Computed values

Formula  Symmetry  Case  Theory  Remark  Result  observed
orthorhombic ordered Be2Hf0.25Zr0.75  Fmmm  -  PBEsol  -  density of states N(E) averaged over approximately EF ± 0.4 eV 0.676 states/eV per atom  -
SrCuSF  P4/nmm  -  PET-MAD-S 1.6+D3(BJ) (machine-learned potential)  -  E_f -2.4 eV/atom  -
orthorhombic ZrPb2  Fddd  -  PBEsol  -  density of states N(E) averaged over approximately EF ± 0.4 eV 0.656 states/eV per atom  -
tetragonal MnFe2PdCo2  P4mm  -  LDA  -  density of states N(E) averaged over approximately EF ± 0.2 eV 0.916 states/eV per atom; spin polarization around the Fermi energy -60.65 %; maximum local spin moment 3.383 Bohr magnetons  -
NbPd2Al  P63/mmc  on the lattice of HfPd2Al  r2SCAN  -  theoretical VBM–CBM gap 0.0 eV  -
monoclinic SnS2O8  C2/m  -  rev-vdW-DF2  -  median ħω of optical transitions 10.19 eV  -
cubic NaSrSnNbO6  F-43m  -  HSE06  -  theoretical VBM–CBM gap 5.1 eV  -
tetragonal Zn4NiCuGa2  P4/mmm  -  SevenNet-l3i5 (machine-learned potential)  -  E_f -0.1 eV/atom  -
Rb2Al2Se3S  P1  at 3 GPa  PBEsol+D3(BJ)  -  theoretical VBM–CBM gap 3.1 eV  -
orthorhombic Sr4AuAg3  Pmm2  -  HSE12  -  average volume per atom 32 Å³/atom  -
trigonal SrYZn2Ga2  P-3m1  -  r2SCAN  -  E_f -0.6 eV/atom  -
hexagonal InTi3Bi5  P6/mmm  -  rMS-RPBEl  doubtful  density of states N(E) averaged over approximately EF ± 0.2 eV 0.706 states/eV per atom  -
CsMg3CdP3  Pmm2  on the lattice of CsMg3CdAs3  r2SCAN  -  mean nearest-neighbour distance 2.772 angstrom; average distance from the P site to the atoms in its nearest-neighbour shell 2.674 angstrom  -
Ti3Nb2V2N7  R3m  +2.25% biaxial strain in the (0001) plane, other dimensions held  r2SCAN  -  theoretical VBM–CBM gap 0.0 eV  -
tetragonal YGa2AlN4  I-4  -  SevenNet-l3i5 (machine-learned potential)  without LO-TO splitting  maximum zone-center phonon frequency (no LO-TO splitting) 614 1/cm  -
Co2Ni3Al3  Amm2  at 5 GPa  BEEF-vdW  -  density of states N(E) averaged over approximately EF ± 0.2 eV 0.668 states/eV per atom; spin polarization around the Fermi energy -52.68 %; maximum local spin moment 0.900 Bohr magnetons  -
rhombohedral HgIn4P4S  R3m  -  PET-OMat-S (machine-learned potential)  -  average volume per atom 27 Å³/atom  -
Hf4InC2Sb  P-6m2  at 7.5 GPa  r2SCAN  -  average volume per atom 17 Å³/atom  -
HfZrTi6Mn4  I4/mmm  at 15 GPa  r2SCAN  doubtful: the average over energy may be far from the value at the Fermi level itself, and can even change the other way  density of states N(E) averaged over approximately EF ± 0.4 eV 1.034 states/eV per atom  -
trigonal Ba2CdS3  P-3m1  -  GLLB-SC  doubtful  harmonic mean of the directional hole effective masses 0.940 m₀  -
orthorhombic Zn3Ge  Pmmn  on the lattice of Cu3Ge  BEEF-vdW  -  R(589 nm) 86.88 %; n(589 nm) 2.022; k (589 nm) 7.247; n(193 nm) 0.273; k (193 nm) 2.266  -
tetragonal NiPdSi  P4/nmm  -  PBEsol  -  elastic constant C33 364.7 GPa; elastic constant C44 82.51 GPa; ν (Hill average) 0.339; longitudinal sound velocity vl (polycrystalline) 5.989 km/s; polycrystalline transverse sound velocity 2.957 km/s; elastic Debye temperature θD 426.8 K  -
Ruddlesden-Popper Sr2TiO4  I4/mmm  +4.5% shear strain between [110] and [001]  HSE06  -  mean nearest-neighbour distance 2.107 angstrom; distance from titanium to the closest atom in its first coordination shell 1.943 angstrom; d_max from Ti to its first coordination shell 1.975 angstrom  -
monoclinic NiAg4Cu3  C2/m  -  SevenNet-0 (machine-learned potential)  -  average volume per atom 15 Å³/atom  -
orthorhombic TiWRu3Co2Ni  I212121  at 4 GPa  vdW-DF-cx  -  theoretical VBM–CBM gap 0.0 eV  -
Ge3In2Te6  R-3m  -  r²SCAN+rVV10  -  average volume per atom 29 Å³/atom  -
cubic Ba2MgRhO6  Fm-3m  -  rSCAN  not the ground state  density of states N(E) averaged over approximately EF ± 0.2 eV 0.162 states/eV per atom; spin polarization around the Fermi energy -72.61 %; maximum local spin moment 1.396 Bohr magnetons  -
tetragonal ordered Hf0.2Ti0.8W  P4/mmm  -  HSE06  -  average volume per atom 16 Å³/atom  -
B5NAs4  R3m  -  r2SCAN  -  ρ 4.985 g cm⁻³; mean nearest-neighbour distance 1.923 angstrom; a 3.272 angstrom; cell parameter along the c axis 39.65 angstrom; ⟨d⟩ from the N site to its 4 NNs 1.857 angstrom  -
HfMnSb  P4/nmm  -  LDA  -  density of states N(E) averaged over approximately EF ± 0.2 eV 0.565 states/eV per atom  -
NbTa2Fe3  P4/mmm  -  HSE06  -  E_f 0.1 eV/atom  -
zinc blende cadmium(II) selenide  F-43m  -  GW (G0W0 from PBE)  -  theoretical VBM–CBM gap 1.3 eV  band gap = 1.7 eV (zincblende, 300 K)